According to a collision-limit estimate on ωB97M-V//PBE0-D3(BJ), the gas-phase reaction Ti(vinyl)Cl3 → TiCl3 + vinyl (remark: not checked against measurements) has an upper-limit estimate of log10(k∞ / s⁻¹) at T = 200 °C of -7.1, an upper-limit estimate of log10(k∞ / s⁻¹) at T = 300 °C of -2.7 and an upper-limit estimate of log10(k∞ / s⁻¹) at T = 400 °C of 0.5.

At the r²SCAN+rVV10 level, (2×1) Si(100) with H on every dimer atom, one each, plus 0.8 adsorbed HCl per nm² (1.18 nm² slab cell) (remark: a rebuilt layer, which a real surface needn't reach) shows a number of severed backbonds in the slab cell of 1.

At the B2GP-PLYP-D3(BJ)//ωB97X-D3(BJ) level, the gas-phase dissociative electron attachment e⁻ + TiCl3(OSiH3) → TiCl3⁻ + SiH3O (remark: not checked against measurements) shows a 0 K thermochemical threshold energy of 2.98 eV.

According to r²SCAN+rVV10 with PBEsol's Born charges and ε∞, perovskite-phase CaHfO3 (coherent (111) film at -2% biaxial strain, one P21/c domain, pseudocubic axes a, b, c from shortest to longest, 0 K, strain held constant) (remark: not checked against measurements) has a minimum eigenvalue of the total (electronic + ionic) dielectric tensor of 21.7, an intermediate principal static dielectric constant of 22.1 and a largest principal static dielectric constant of 30.8.

According to CCSD(T)//ωB97X-D3(BJ), the gas-phase electron-impact dissociative ionization Mn(allyl) + e⁻ → allyl⁺ + Mn + 2e⁻ (remark: not checked against measurements) has a 0 K thermochemical threshold energy of 9.20 eV.

At the HSE06 on r²SCAN+rVV10 geometries level, wurtzite AlN with 16.7% Lu on the cation sublattice ((0001) film, +2% biaxial strain, one Al40Lu8N48 SQS, lowest-barrier unconstrained switching path found, 48 f.u.) (remark: not checked against measurements) shows a ferroelectric switching barrier of 63.8 meV per formula unit.

At the HSE06 on r²SCAN geometries level, an In atom (bonded to 6 O at 2.12 to 2.28 Å) (the lower in coupling of 2 such) in amorphous In-Ga-O with In:Ga = 2:1 (defect-free, melt-quenched sample 1) (remark: such values missed their lab check, which had only other elements; a learned potential made the glass; the sign means little, as η is near 1) shows an indium-115 quadrupolar coupling C_Q of -66 MHz.

According to HISS, S on O's site in InGaZnO4 [P2/m] (with its cations ordered, on the O site with 3 In + 1 Zn neighbours at a mean 2.12 Å, net spin 0 μB at charge +4 and 1 μB at charge +3) (remark: it has rearranged away from the named sites; one charge is never the lowest (negative U); an unsure charge correction; this method missed its lab check) has a (4+/3+) level relative to the valence band maximum of 2.72 eV and a (4+/3+) level's depth below the conduction band minimum of 1.33 eV.

According to ωB97M-V/SMD//B3LYP-D4, aqueous-phase scission of the indium–nitrogen bond in In(OH)2(H2O)-NHIn(OH)2(H2O) (a molecular model for InN) by the F⁻ ion (plus 3 explicit H2O, etchant conc. 1 M, route beginning with attachment of the incoming group to the metal) (remark: this method missed its lab check; the metal has fewer neighbors than in many solids, so may react far more easily than its film; the metal may hold too few waters; ωB97M-V's barriers on metals are below measured ones; forms with a further bridge, which can be much lower, were left out) has a ΔG‡ component at 25 °C from the electronic energy in vacuum of 71.1 kJ mol⁻¹, a continuum solvation component of the Gibbs free energy barrier at 25 °C of 1.1 kJ mol⁻¹, a ZPE part of the Gibbs barrier (25 °C) of -1.7 kJ mol⁻¹, a ΔH_therm contribution to ΔG‡(25 °C) of -1.3 kJ mol⁻¹ and an activation entropy term −TΔS‡ at 25 °C of 2.0 kJ mol⁻¹.

At the transition-state theory on HSE06-D3(BJ)//r²SCAN+rVV10 level, the reaction O-H* + AsH3 → O-AsH2* + H2 on methylated amorphous SiO2 (a model of SiOCH), with 2.8 Si-CH3 and 1.4 OH per nm² (1.45 nm² cell, gas at 10 Pa) (remark: r2SCAN+rVV10 missed its lab check on sticking probabilities; one patch of a glass that a learned potential made; the slab may have a lower form) shows an Ea(from adsorbed state, 250 °C) in the Arrhenius rate law of 2.67 eV, a log10 of the forward rate constant from the adsorbed state (s⁻¹) at 250 °C of -14.8, a lg(k_rev/s⁻¹), T = 250 °C of -9.5 and a log10 of the probability of reaction per gas-surface collision at 250 °C of -25.4.

At the r²SCAN level, indium on the hafnium site (In_Hf) in monoclinic hafnium dioxide (N↑ − N↓ equivalent to 1 μB at q = 0 and 0 μB at q = -1) (remark: the same atoms are lower as another defect; depends on the cell's size; this method missed its lab check) shows a (0/-) level relative to the valence band maximum of 0.09 eV and a (0/-) level's depth below the conduction band minimum of 4.49 eV.

According to TASK, a Ga dangling bond (backed by three N) near the interface of HfO2 on GaN(0001) (0.7 Å into the GaN from interface 1, the Ga face, (0001), of GaN against HfO2) (remark: one site in one model; the same calculation in HSE06 failed its lab check on Si and SiC) has a trap energy ET − EV for the +1/0 transition, with respect to the GaN valence band of 2.32 eV and a trap energy ET − EV for the 0/-1 transition, with respect to the GaN valence band of 2.98 eV.